Compound	Symmetry	System	Theory	Result
ordered In$_{2.5}$Al$_{0.5}$NAs$_{2}$	P3m1	-	r²SCAN	lattice constant a 4.000 Å; lattice constant c 19.78 Å
Cu3Au-type PtNi$_{3}$	-	gallium incorporated on the nickel sublattice, substituted fraction x = 1/24	r²SCAN	lattice constant a 3.632 Å; mean distance from the doped site to its 12 nearest neighbours 2.592 Å; change in volume per atom 0.735 %